First-principles data

Formula & Case & Method & Remark & Permeation barrier (highest point on the lowest-barrier path through the glass, relative to the free gas) [eV] & Migration energy E$_{m}$ (deepest site to the peak of the lowest-barrier path across the glass) [eV] \\
\hline
glassy SiO$_{2}$ & one Ne atom, bottleneck geometry for a single cell: centre to nearest atom of the empty glass 2.26 Å, ring composition 7 Si and 7 O, shortest guest–glass separation Ne···O 2.43 Å & r²SCAN on r²SCAN+rVV10 geometries & not checked against measurements; a learned potential made the glass & 0.37 & 0.44 \\